Q: What does r2SCAN+SOC give for holes in Cs2LiVS4 (space group Fddd)?
A: The highest power factor over relaxation time (300 K) is 8.6 ×10¹⁰ W/(m K² s), the highest power factor over relaxation time (600 K) is 15 ×10¹⁰ W/(m K² s) and the highest power factor over relaxation time (900 K) is 18 ×10¹⁰ W/(m K² s).

Q: What does HSE06+SOC give for holes in Ag₂Ga₂Te₃S (space group C2)?
A: The highest power factor over relaxation time (with a coefficient of at least 100 microvolt per K, 300 K) is 4.2 ×10¹⁰ W/(m K² s) and the highest power factor over relaxation time (with a coefficient of at least 100 microvolt per K, 600 K) is 21 ×10¹⁰ W/(m K² s).

Q: What does r2SCAN+SOC give for electrons in KCa₄(BO₃)₃ (space group Ama2)?
A: The highest power factor over relaxation time (with a coefficient of at least 100 microvolt per K, 300 K) is 3.1 ×10¹⁰ W/(m K² s) and the highest power factor over relaxation time (with a coefficient of at least 100 microvolt per K, 600 K) is 11 ×10¹⁰ W/(m K² s).

Q: What does HSE06+SOC give for holes in Ba₂NF (space group R3̄m)?
A: The highest power factor over relaxation time (300 K) is 23 ×10¹⁰ W/(m K² s), the highest power factor over relaxation time (600 K) is 28 ×10¹⁰ W/(m K² s) and the highest power factor over relaxation time (900 K) is 30 ×10¹⁰ W/(m K² s).

Task: estimate the r2SCAN+SOC result for holes in Ba₂MgSbAs (space group Cmc2₁) (remark: The undoped crystal's own electrons and holes change the coefficient by 10 μV/K or more up to 10¹⁸ per cm³ at 900 K, and the second set's often at heavier doping and lower temperature too. Those values hang on the gap, and on giving electrons and holes the same relaxation time. r2SCAN usually makes a gap too narrow. HSE06 gives these bands a gap of 1.24 eV).
Answer: highest power factor over relaxation time (with a coefficient of at least 100 microvolt per K, 300 K) 5.0 ×10¹⁰ W/(m K² s)

Task: estimate the HSE06+SOC result for holes in CaGeSe₂ (space group Pm).
Answer: highest power factor over relaxation time (with a coefficient of at least 100 microvolt per K, 300 K) 4.5 ×10¹⁰ W/(m K² s), highest power factor over relaxation time (with a coefficient of at least 100 microvolt per K, 600 K) 25 ×10¹⁰ W/(m K² s) and highest power factor over relaxation time (with a coefficient of at least 100 microvolt per K, 900 K) 53 ×10¹⁰ W/(m K² s)

Q: What does HSE06+SOC give for electrons in Sr₂CaBN₃ (space group P4/mmm)?
A: The highest power factor over relaxation time (300 K) is 2.6 ×10¹⁰ W/(m K² s), the highest power factor over relaxation time (600 K) is 7.0 ×10¹⁰ W/(m K² s) and the highest power factor over relaxation time (900 K) is 16 ×10¹⁰ W/(m K² s).

Q: What does HSE06+SOC give for electrons in Mg4CdSe5 (space group P3m1)?
A: The highest power factor over relaxation time (300 K) is 1.6 ×10¹⁰ W/(m K² s), the highest power factor over relaxation time (600 K) is 3.2 ×10¹⁰ W/(m K² s) and the highest power factor over relaxation time (900 K) is 4.7 ×10¹⁰ W/(m K² s).

Q: What does r2SCAN+SOC give for electrons in Ga₇Te₁₀ (space group R32) (remark: The undoped crystal's own electrons and holes change the coefficient by 10 μV/K or more up to 10¹⁸ per cm³ at 900 K, and the second set's often at heavier doping and lower temperature too. Those values hang on the gap, and on giving electrons and holes the same relaxation time. r2SCAN usually makes a gap too narrow. In the DFT code and without spin-orbit coupling, HSE06 gives these bands a gap of 1.58 eV)?
A: The highest power factor over relaxation time (300 K) is 12 ×10¹⁰ W/(m K² s), the highest power factor over relaxation time (600 K) is 19 ×10¹⁰ W/(m K² s) and the highest power factor over relaxation time (900 K) is 21 ×10¹⁰ W/(m K² s).

Q: What does r2SCAN+SOC give for electrons in Li₃As (space group P6₃/mmc) (remark: The undoped crystal's own electrons and holes change the coefficient by 10 μV/K or more up to 10¹⁸ per cm³ at 900 K, and the second set's often at heavier doping and lower temperature too. Those values hang on the gap, and on giving electrons and holes the same relaxation time. r2SCAN usually makes a gap too narrow. HSE06 gives these bands a gap of 1.08 eV)?
A: The highest power factor over relaxation time (300 K) is 4.7 ×10¹⁰ W/(m K² s), the highest power factor over relaxation time (600 K) is 13 ×10¹⁰ W/(m K² s) and the highest power factor over relaxation time (900 K) is 23 ×10¹⁰ W/(m K² s).

Q: What does HSE06+SOC give for holes in LiInRh₄O₈ (space group F4̄3m)?
A: The highest power factor over relaxation time (300 K) is 27 ×10¹⁰ W/(m K² s), the highest power factor over relaxation time (600 K) is 39 ×10¹⁰ W/(m K² s) and the highest power factor over relaxation time (900 K) is 39 ×10¹⁰ W/(m K² s).

Task: estimate the r2SCAN+SOC result for holes in SnB₂O₃F₂ (space group P31m).
Answer: highest power factor over relaxation time (300 K) 13 ×10¹⁰ W/(m K² s), highest power factor over relaxation time (600 K) 36 ×10¹⁰ W/(m K² s) and highest power factor over relaxation time (900 K) 49 ×10¹⁰ W/(m K² s)